crystal  symmetry  case  theory  electron affinity [eV]
RhTeBr  P21/m, monoclinic  sheet, 4 layers thick  r2SCAN+D3(BJ)  5.6
zirconium(IV) sulfide  R-3m, rhombohedral  sheet, 2 layers thick  HSE06+D3  5.2